Simulation summary

crystal & system & theory & remark & E_TS(covered) − E_TS(clean), both relative to the gas phase [eV] \\
\hline
reaction Ru(C2H5)Cp(CO)2* → Ru(C2H5)(CO)2* + (Cp)* on Ru(0001) precovered with 1.9 (Cp) per nm² & 1.59 nm² cell & r2SCAN+rVV10//rev-vdW-DF2 & the same calculation in rev-vdW-DF2 missed its lab check on clean surfaces' barriers; DFT didn't follow the whole path; the clean surface's value is doubtful; it binds differently on the clean surface & 0.26 \\
reaction Ir(MeCp)(cod)* → Ir(cyclo[C(CH2)CHCHCHCH])(cod)* + H* on Ir(211) precovered with 7.7 CO per nm² & 1.82 nm² cell, cod: 1,5-cyclooctadiene & r2SCAN+rVV10//rev-vdW-DF2 & the same calculation in rev-vdW-DF2 missed its lab check on clean surfaces' barriers; it binds differently on the clean surface & 3.34 \\
O loss from adsorbed HCHO to give CH2* and O* on Mo(110) after preadsorption of 2.3 C5H5 per nm² & 1.75 nm² cell & r2SCAN+rVV10//rev-vdW-DF2 & the same calculation in rev-vdW-DF2 missed its lab check on clean surfaces' barriers; the clean surface's cell may differ in width & 0.10 \\
NH3* → NH2* + H* on Rh(111) at a MeCp precoverage of 1.9 nm⁻² & 1.57 nm² cell & rev-vdW-DF2 & this method missed its lab check on clean surfaces' barriers; the clean surface's cell may differ in width & 0.18 \\
reaction NiCp(NO)* → Ni(cyclo[CCHCHCHCH])(NO)* + H* on Ni-terminated δ-Ni2Si(100) (axes b < a < c) precovered with 15.3 Si per nm² & 1.05 nm² cell & r2SCAN+rVV10//rev-vdW-DF2 & the same calculation in rev-vdW-DF2 missed its lab check on clean surfaces' barriers; a lower path, on which other bonds change too, may exist; it binds differently on the clean surface & 1.74 \\
the reaction Ni(iPr-amd)2* → Ni(CH3CH(CH2)NC(CH3)NCH(CH3)CH3)(iPr-amd)* + H* on Al/Ni-terminated NiAl(110) precovered with 21.9 Ni per nm² & 1.64 nm² cell, iPr-amd: N,N'-diisopropylacetamidinate & r2SCAN+rVV10//rev-vdW-DF2 & the same calculation in rev-vdW-DF2 missed its lab check on clean surfaces' barriers; the barrier may be far too high, as the path may not begin at the reactant's lowest pose; the surface itself rearranges; may include the slab's own magnetism; the program warned about an electronic state; the clean surface was searched harder than the layer; it binds differently on the clean surface & -2.11 \\
Si2H6* → SiH3SiH2* + H* step on a CoSi(100) slab with Co/Si termination and 1.3 iPr-amd per nm² already adsorbed & 1.56 nm² cell, iPr-amd: N,N'-diisopropylacetamidinate & optB88-vdW//rev-vdW-DF2 & the same calculation in rev-vdW-DF2 missed its lab check on clean surfaces' barriers; the clean surface's cell may differ in width & 0.28 \\
splitting of surface-bound SiH2I2 into adsorbed SiHI2 and one hydrogen adatom on the silicon-terminated (112) face of tetragonal MoSi2 precovered with 6.5 bromine atoms per square nanometer & 1.24 nm² cell & r2SCAN+rVV10//rev-vdW-DF2 & the same calculation in rev-vdW-DF2 missed its lab check on clean surfaces' barriers; the layer has a lower arrangement that the search missed; the surface itself rearranges; the layer rearranges into a higher form than its reference, and a lower one may exist; it binds differently on the clean surface & 1.37 \\